Computed values

formula & case & method & remark & electron affinity [eV] \\
\hline
molybdenum ditelluride & 2D sheet, two layers, parallel, Te over a hollow & rev-vdW-DF2 & doubtful & 4.0 \\